When the reaction O-[C3H9Si]* + AlMe3 → O-AlMe2* + [C3H9Si]Me (AlMe3 = trimethylaluminium) at a full inhibitor layer of (dimethylamino)trimethylsilane (bound by SiMe3(NMe2) + H* → SiC3H9* + C2H7N; 2.8 per nm²) on a-SiO<sub>2</sub> (4.1 OH/nm²) (10 Pa gas pressure, 1.45 nm² cell) is calculated with transition-state theory on r2SCAN+rVV10 (remark: not checked against measurements; one patch of a glass that a learned potential made; the slab has a lower form; with estimated vibrations), the log10(net TOF / s⁻¹) at 150 °C, without competing reactions is -18.1, the log10(net TOF / s⁻¹) at 250 °C, without competing reactions is -15.3 and the log10(net TOF / s⁻¹) at 350 °C, without competing reactions is -13.4.
When the reaction Ge2H6(g) → GeH3* + GeH3* (dissociative adsorption) at two neighbouring rebonded atoms at a step's foot (bare Si and bare Si) on 2×1-reconstructed Si(001) with rebonded SB steps, otherwise H-terminated (slab model with a 4.73 nm² lateral cell) is calculated with transition-state theory on r2SCAN+rVV10 (remark: this method missed its lab check on barriers), the log₁₀ of the rate of crossing the barrier from the gas, per free site, in s⁻¹, at p = 1 Torr and T = 400 °C is 1.3, the log₁₀ of the rate of crossing the barrier from the gas, per free site, in s⁻¹, at p = 1 Torr and T = 600 °C is 1.4, the log₁₀ of the rate of crossing the barrier from the gas, per free site, in s⁻¹, at p = 1 Torr and T = 800 °C is 1.5, the log₁₀ of the rate of crossing the barrier from the gas, per free site, in s⁻¹, at p = 1 Torr and T = 1000 °C is 1.6, the lg(k/s⁻¹), adsorbed state → TS, at 400 °C is 9.4 and the lg(k/s⁻¹), adsorbed state → TS, at 600 °C is 10.1.
When the Pt interstitial (Pt<sub>i</sub>) in beta-Si<sub>3</sub>N<sub>4</sub> (P6<sub>3</sub>/m, no. 176) (spin state with total moment 0 μB for defect charge 0 and 1 μB for defect charge -1) is calculated with DD-r2SCAN (remark: one charge is never the lowest (negative U)), the mass-weighted structural difference ΔQ = (Σ m<sub>i</sub> ΔR_i²)^½ between charge states 0 and -1 is 1.71 amu^½ Å and the maximum ionic displacement between the 0 and -1 charge states is 0.17 Å.
When an O atom (bonded to 2 In and 2 Ga at 1.98 to 2.22 Å) in InGaZnO<sub>4</sub> in the amorphous phase (non-defective cell, melt-quench realization 4) is calculated with r2SCAN with semicore states (remark: such values missed their lab check; a learned potential made the glass; the sign means little, as η is near 1), the electric quadrupole coupling constant C_Q of the O-17 nucleus is 1.21 MHz.
When the N–vacancy complex (NO–VO) in sapphire (Al<sub>2</sub>O<sub>3</sub>) (charge +1, atom: N with 4 Al at 1.84 to 1.93 Å, part of the defect) is calculated with r2SCAN ΔSCF (remark: such values missed their lab check), the N 1s core-level shift with respect to N_O in the -1 charge state is 1.54 eV, the initial-state contribution to the N 1s core-level shift relative to substitutional N on the O site in charge state -1 is 1.83 eV and the final-state contribution to the N 1s core-level shift relative to N on the O site in charge state -1 is -0.29 eV.
We ran optB88-vdW//r2SCAN+rVV10 on (diisopropylamino)silane adsorbed on a full inhibitor layer of aniline (bound by aniline → C6H6N* + ½ H2; 2.6 per nm²), less one molecule per cell, on bare Mo(110) (1.54 nm² cell) (remark: not checked against measurements) and found that its non-dissociative adsorption energy (negative if bound) is -3.08 eV.
We ran HSE06 ΔSCF on r2SCAN+rVV10 geometries on a surface O atom (bonded to 3 Hf, and to Si of the adsorbate; 1.2 Å below the adsorbate-free surface's top heavy atom) beside intact adsorbed Si(OEt)4 on hydroxylated m-HfO<sub>2</sub>(-111) slab with 2.3 singly coordinated and 2.3 bridge-bonded OH groups per nm² of surface (adsorbed at a surface density of 0.76 × 10¹⁴ per cm²) (remark: its lab check passed, but had no case like this) and found that its O 1s core ionization energy (relative to the vacuum level of the surface with no adsorbate, calibrated using one experimental peak) is 535.46 eV and its O 1s binding energy shift relative to the substrate peak is 0.27 eV.
When the reaction Hf(NMe2)4 → Hf(NMe2)3* + NMe2* (Hf(NMe2)4 = tetrakis(dimethylamido)hafnium) at a full inhibitor layer of butanal (bound by butanal → C4H7O* + ½ H2; 3.8 per nm²), less one molecule per cell, on clean Ru(0001) (1.57 nm² of surface per supercell) is calculated with optB88-vdW//r2SCAN+rVV10 (remark: not checked against measurements; a higher saddle may lie on the way; the inhibitors move aside, over an unknown barrier), the transition-state energy referenced to the reactants at infinite separation is -1.16 eV, the transition-state energy relative to the adsorbed state is -0.28 eV and the inhibitor-induced shift in transition-state energy (inhibited minus uninhibited surface, each at its best site) is 1.40 eV.
When the reaction CoCp(CO)2* → Co(cyclo[CCHCHCHCH])(CO)2* + H* on Si-terminated CoSi2(111) is calculated with harmonic transition-state theory on RPBE//rev-vdW-DF2, the log₁₀ of the forward rate constant k<sub>f</sub> (s⁻¹) at 200 °C is 3.1, the log₁₀ of the forward rate constant k<sub>f</sub> (s⁻¹) at 300 °C is 4.8, the log₁₀ of the forward rate constant k<sub>f</sub> (s⁻¹) at 400 °C is 5.9, the log10 of the reverse rate coefficient in s⁻¹ per surface site at 300 °C, for unit coverages of the reacting species is 4.8 and the log10 of the reaction probability per incident gas molecule at 300 °C is -14.6.
We ran transition-state theory on rev-vdW-DF2//r2SCAN+rVV10 on the etch step (*Ge)SiCl3 + *Ge-Cl → *Ge-*Ge + SiCl4(g), where the two that stay were already bonded before the step (SiCl4 leaving, with a neighbour's Cl; once the site has reacted with 2 HCl) on Cl/Si<sub>0.5</sub>Ge<sub>0.5</sub>(100)-(2×1) at a coverage of one Cl on each dimer atom (four-coordinate Si site, Si-Cl = 2.03/2.03/2.04 Å and Si-Ge = 2.43 Å in the initial state, 2.43 Å bond dissociates, 1.22 nm² periodic cell) (remark: r2SCAN+rVV10 missed its lab check on barriers; includes the strain of a crowded layer; one random arrangement of the alloy) and found that its log10(k/s⁻¹) for barrier crossing at 25 °C is -2.7, its log10(k/s⁻¹) for barrier crossing at 250 °C is 4.1 and its log10(k/s⁻¹) for barrier crossing at 600 °C is 7.7.
When the Cu–vacancy complex (CuZn–VO) in wurtzite ZnO (P6<sub>3</sub>mc, no. 186) (energetically preferred configuration in each charge state) is calculated with HSEsol (remark: not checked against measurements), the relaxation volume ΔV<sub>rel</sub> of the +1 charge state, Fermi energy at the valence band edge is 10.6 Å3, the relaxation volume at charge +1, Fermi level at the bottom of the conduction band is 13.0 Å3, the strain derivative of the defect formation energy, dE_f/dε, for biaxial tension in the (001) plane, q = +1, E<sub>F</sub> at the VBM is -146 meV/%, the strain derivative of the defect formation energy for uniaxial stress along [100] (tensile strain positive), charge state +1, E<sub>F</sub> at the VBM, minimum over defect orientations is -52 meV/% and the max. dE_f/dε over orientations (uniaxial stress ∥ [100], tensile ε > 0, q = +1, E<sub>F</sub> = E<sub>VBM</sub>) is -34 meV/%.
We ran r2SCAN+rVV10 on wurtzite GaN co-doped with Li (12.5% of cation sites) and Nb (12.5% of cation sites) (zero pressure, one Ga<sub>36</sub>Li<sub>6</sub>Nb<sub>6</sub>N<sub>48</sub> SQS, single-domain state) (remark: the gap is narrow, which makes responses unsure) and found that its C33 (clamped-ion) is 397 GPa.